Relaxed structures from a DFT study of TaH3(cyclo[CCHCHCHCH])Cp adsorbed on N-terminated ε-TaN(10-11)

They can include metastable forms and reference structures, such as a clean host or a free molecule. Learned potentials proposed many of the starting structures, and made any amorphous part.

A slab (C10H12N84Ta85), relaxed in rev-vdW-DF2 with the first 98 atoms held:
191
Lattice="14.9646 0 0 -5.2147 13.088 0 0 0 27.5" pbc="T T F"
N 11.251 1.442 6
N 1.955 3.312 6
N 7.623 5.182 6
N -1.673 7.051 6
N 3.996 8.921 6
N 9.664 10.791 6
N 0.368 12.661 6
Ta 7.607 0.112 6.553
Ta 13.276 1.981 6.553
Ta 3.98 3.851 6.553
Ta 9.648 5.721 6.553
Ta 0.352 7.59 6.553
Ta 6.02 9.46 6.553
Ta -3.276 11.33 6.553
N 3.023 0.073 6.961
Ta 1.599 1.541 6.961
N 8.692 1.943 6.961
Ta 7.267 3.411 6.961
N -0.604 3.812 6.961
Ta -2.029 5.281 6.961
N 5.064 5.682 6.961
Ta 3.64 7.15 6.961
N 10.732 7.552 6.961
Ta 9.308 9.02 6.961
N 1.436 9.422 6.961
Ta 0.012 10.89 6.961
N 7.105 11.291 6.961
Ta 5.68 12.76 6.961
Ta 4.886 1.101 7.369
Ta 10.555 2.971 7.369
Ta 1.259 4.841 7.369
Ta 6.927 6.711 7.369
Ta -2.369 8.58 7.369
Ta 3.3 10.45 7.369
Ta 8.968 12.32 7.369
N -0.182 1.239 7.922
N 5.487 3.109 7.922
N 11.155 4.979 7.922
N 1.859 6.848 7.922
N 7.527 8.718 7.922
N -1.769 10.588 7.922
N 3.9 12.457 7.922
N 6.716 0.673 8.447
N 12.385 2.542 8.447
N 3.089 4.412 8.447
N 8.757 6.282 8.447
N -0.539 8.151 8.447
N 5.129 10.021 8.447
N -4.167 11.891 8.447
Ta 8.741 1.212 9
Ta -0.555 3.081 9
Ta 5.113 4.951 9
Ta 10.782 6.821 9
Ta 1.486 8.69 9
Ta 7.154 10.56 9
Ta -2.142 12.43 9
Ta 12.029 0.772 9.408
N 4.157 1.173 9.408
Ta 2.733 2.641 9.408
N 9.826 3.043 9.408
Ta 8.401 4.511 9.408
N 0.529 4.912 9.408
Ta -0.895 6.381 9.408
N 6.198 6.782 9.408
Ta 4.773 8.251 9.408
N -3.098 8.652 9.408
Ta 10.442 10.12 9.408
N 2.57 10.521 9.408
Ta 1.146 11.99 9.408
N 8.239 12.391 9.408
Ta 0.352 0.332 9.816
Ta 6.02 2.201 9.816
Ta 11.689 4.071 9.816
Ta 2.393 5.941 9.816
Ta 8.061 7.811 9.816
Ta -1.235 9.68 9.816
Ta 4.433 11.55 9.816
N 10.248 0.469 10.369
N 0.952 2.339 10.369
N 6.62 4.209 10.369
N 12.289 6.078 10.369
N 2.993 7.948 10.369
N 8.661 9.818 10.369
N -0.635 11.688 10.369
N 7.85 1.772 10.894
N -1.446 3.642 10.894
N 4.223 5.512 10.894
N 9.891 7.382 10.894
N 0.595 9.251 10.894
N 6.263 11.121 10.894
N -3.033 12.991 10.894
Ta 4.206 0.442 11.447
Ta 9.875 2.312 11.447
Ta 0.579 4.181 11.447
Ta 6.247 6.051 11.447
Ta -3.049 7.921 11.447
Ta 2.619 9.79 11.447
Ta 8.288 11.66 11.447
Ta 9.536 5.604 11.838
Ta 5.926 9.345 11.842
N 3.715 11.613 11.847
Ta 2.296 13.083 11.845
N 14.594 0.397 11.851
Ta 13.18 1.87 11.854
N 5.291 2.263 11.86
Ta 3.878 3.734 11.853
N 10.962 4.141 11.854
N 1.669 6.002 11.864
Ta 0.268 7.485 11.857
N 7.343 7.879 11.858
N -1.972 9.756 11.865
Ta -3.389 11.223 11.868
Ta 1.486 1.433 12.268
Ta 7.146 3.293 12.262
Ta 12.829 5.175 12.274
Ta 3.535 7.03 12.261
Ta 9.194 8.916 12.276
Ta -0.098 10.774 12.264
Ta 5.577 12.648 12.262
N 11.392 1.577 12.79
N 2.089 3.446 12.801
N 7.754 5.303 12.782
N -1.516 7.209 12.812
N 4.144 9.049 12.783
N 9.787 10.919 12.803
N 0.506 12.793 12.79
N 3.294 0.943 13.34
N 8.967 2.825 13.328
N 5.348 6.567 13.328
N 1.753 10.349 13.297
N 7.389 12.185 13.336
N -0.328 4.736 13.377
N 11.004 8.43 13.386
Ta 5.381 1.594 13.938
Ta 11.032 3.473 13.928
Ta 1.738 5.346 13.948
Ta 7.412 7.208 13.934
Ta -1.92 9.048 13.897
Ta 3.81 10.948 13.915
Ta 9.475 12.806 13.923
Ta 8.573 1.019 14.256
N 0.759 1.557 14.317
Ta -0.74 2.906 14.27
N 6.418 3.419 14.318
Ta 4.917 4.772 14.271
N 12.098 5.269 14.333
Ta 10.589 6.612 14.343
N 2.835 7.136 14.328
Ta 1.417 8.564 14.268
N 8.445 9.028 14.298
Ta 6.959 10.39 14.263
N -0.825 10.855 14.292
N 4.864 12.763 14.325
Ta -2.307 12.283 14.375
Ta 11.949 0.75 14.594
Ta 2.665 2.598 14.597
Ta 8.301 4.466 14.588
Ta -1.031 6.381 14.631
Ta 4.687 8.217 14.588
Ta 1.111 11.925 14.636
Ta 10.335 10.019 14.686
N 6.833 0.703 15.142
N -4.101 11.937 15.127
N 12.468 2.572 15.158
N 3.17 4.432 15.164
N 8.739 6.27 15.164
N -0.349 8.301 15.178
N 5.222 10.042 15.164
H 1.297 10.102 15.659
C -2.763 7.74 15.964
C -2.674 9.267 16.042
Ta -0.587 10.112 16.332
H -1.781 11.579 16.326
H 0.287 11.768 16.367
H -1.93 7.138 16.475
C 10.87 7.414 16.497
C -3.849 9.697 16.832
H 10.623 6.426 16.901
C 10.265 8.602 17.02
H -3.96 10.671 17.305
H 9.313 8.622 17.551
H 0.168 7.532 17.938
H 2.041 9.479 17.878
C 0.988 9.609 18.114
C 0.001 8.582 18.166
C -1.231 9.177 18.517
C 0.359 10.839 18.46
H 0.847 11.806 18.534
H -2.182 8.662 18.628
C -1.022 10.578 18.676
H -1.774 11.313 18.949

A slab (C10H12N84Ta85), relaxed in rev-vdW-DF2 with the first 98 atoms held:
191
Lattice="14.9646 0 0 -5.2147 13.088 0 0 0 27.5" pbc="T T F"
N 11.251 1.442 6
N 1.955 3.312 6
N 7.623 5.182 6
N -1.673 7.051 6
N 3.996 8.921 6
N 9.664 10.791 6
N 0.368 12.661 6
Ta 7.607 0.112 6.553
Ta 13.276 1.981 6.553
Ta 3.98 3.851 6.553
Ta 9.648 5.721 6.553
Ta 0.352 7.59 6.553
Ta 6.02 9.46 6.553
Ta -3.276 11.33 6.553
N 3.023 0.073 6.961
Ta 1.599 1.541 6.961
N 8.692 1.943 6.961
Ta 7.267 3.411 6.961
N -0.604 3.812 6.961
Ta -2.029 5.281 6.961
N 5.064 5.682 6.961
Ta 3.64 7.15 6.961
N 10.732 7.552 6.961
Ta 9.308 9.02 6.961
N 1.436 9.422 6.961
Ta 0.012 10.89 6.961
N 7.105 11.291 6.961
Ta 5.68 12.76 6.961
Ta 4.886 1.101 7.369
Ta 10.555 2.971 7.369
Ta 1.259 4.841 7.369
Ta 6.927 6.711 7.369
Ta -2.369 8.58 7.369
Ta 3.3 10.45 7.369
Ta 8.968 12.32 7.369
N -0.182 1.239 7.922
N 5.487 3.109 7.922
N 11.155 4.979 7.922
N 1.859 6.848 7.922
N 7.527 8.718 7.922
N -1.769 10.588 7.922
N 3.9 12.457 7.922
N 6.716 0.673 8.447
N 12.385 2.542 8.447
N 3.089 4.412 8.447
N 8.757 6.282 8.447
N -0.539 8.151 8.447
N 5.129 10.021 8.447
N -4.167 11.891 8.447
Ta 8.741 1.212 9
Ta -0.555 3.081 9
Ta 5.113 4.951 9
Ta 10.782 6.821 9
Ta 1.486 8.69 9
Ta 7.154 10.56 9
Ta -2.142 12.43 9
Ta 12.029 0.772 9.408
N 4.157 1.173 9.408
Ta 2.733 2.641 9.408
N 9.826 3.043 9.408
Ta 8.401 4.511 9.408
N 0.529 4.912 9.408
Ta -0.895 6.381 9.408
N 6.198 6.782 9.408
Ta 4.773 8.251 9.408
N -3.098 8.652 9.408
Ta 10.442 10.12 9.408
N 2.57 10.521 9.408
Ta 1.146 11.99 9.408
N 8.239 12.391 9.408
Ta 0.352 0.332 9.816
Ta 6.02 2.201 9.816
Ta 11.689 4.071 9.816
Ta 2.393 5.941 9.816
Ta 8.061 7.811 9.816
Ta -1.235 9.68 9.816
Ta 4.433 11.55 9.816
N 10.248 0.469 10.369
N 0.952 2.339 10.369
N 6.62 4.209 10.369
N 12.289 6.078 10.369
N 2.993 7.948 10.369
N 8.661 9.818 10.369
N -0.635 11.688 10.369
N 7.85 1.772 10.894
N -1.446 3.642 10.894
N 4.223 5.512 10.894
N 9.891 7.382 10.894
N 0.595 9.251 10.894
N 6.263 11.121 10.894
N -3.033 12.991 10.894
Ta 4.206 0.442 11.447
Ta 9.875 2.312 11.447
Ta 0.579 4.181 11.447
Ta 6.247 6.051 11.447
Ta -3.049 7.921 11.447
Ta 2.619 9.79 11.447
Ta 8.288 11.66 11.447
N 10.963 4.158 11.813
Ta 7.507 0 11.855
N 14.589 0.399 11.867
Ta 13.179 1.875 11.866
N 5.299 2.27 11.864
Ta 3.882 3.735 11.851
Ta 9.537 5.614 11.861
N 1.662 6.002 11.852
Ta 0.247 7.474 11.85
N 7.34 7.87 11.86
Ta 5.925 9.341 11.854
N -1.959 9.746 11.853
Ta -3.374 11.213 11.852
N 3.706 11.614 11.855
Ta 1.483 1.429 12.271
Ta 7.158 3.304 12.271
Ta 12.845 5.189 12.259
Ta 3.528 7.036 12.265
Ta 9.194 8.908 12.27
Ta -0.098 10.781 12.266
Ta 5.572 12.644 12.253
N 11.384 1.568 12.788
N 2.095 3.441 12.792
N 7.753 5.306 12.814
N -1.538 7.194 12.793
N 4.136 9.046 12.793
N 9.805 10.924 12.797
N 0.513 12.8 12.798
N 3.299 0.961 13.339
N 8.988 2.832 13.339
N 5.346 6.567 13.338
N 11.01 8.434 13.334
N 1.715 10.307 13.334
N -0.315 4.694 13.391
N 7.388 12.173 13.352
Ta 11.071 3.465 13.826
Ta 5.385 1.602 13.943
Ta 1.757 5.334 13.925
Ta 7.441 7.174 13.938
Ta -1.863 9.081 13.923
Ta 3.78 10.942 13.926
Ta 9.454 12.829 13.946
N 12.085 5.286 14.213
Ta 8.598 1.049 14.341
N 0.731 1.574 14.33
Ta -0.788 2.907 14.326
N 6.422 3.426 14.316
Ta 4.928 4.777 14.272
Ta 10.626 6.663 14.301
N 2.806 7.15 14.324
Ta 1.302 8.502 14.253
N 8.48 9.017 14.33
Ta 6.978 10.366 14.273
N -0.816 10.904 14.318
Ta -2.319 12.252 14.272
N 4.826 12.731 14.277
Ta 11.871 0.696 14.627
Ta 2.642 2.609 14.597
Ta 4.694 8.215 14.597
Ta 10.371 10.088 14.595
Ta 1.076 11.968 14.598
Ta 8.334 4.402 14.652
Ta -1.006 6.32 14.718
N -0.432 8.2 15.138
N 6.812 0.699 15.177
N 12.349 2.573 15.235
N 3.173 4.433 15.162
N 8.857 6.275 15.159
N 5.219 10.039 15.156
N -4.075 11.918 15.157
H 10.161 4.105 15.421
H 8.799 2.755 15.956
H 11.036 0.881 16.322
Ta 10.623 2.671 16.653
C -1.654 4.585 16.909
H -0.951 3.752 17.012
C 11.886 4.484 16.996
C -1.263 5.97 16.997
C 11.411 5.812 17.14
C -2.466 6.729 17.107
H -2.518 7.808 17.236
H 10.367 6.106 17.261
H -0.27 6.335 17.273
H 9.483 0.089 17.982
H 7.808 2.183 18.029
C 9.736 1.1 18.29
C 8.853 2.202 18.329
C 11.027 1.544 18.744
C 9.586 3.345 18.75
H 11.909 0.921 18.861
H 9.196 4.352 18.865
C 10.92 2.924 19.044
H 11.713 3.559 19.424
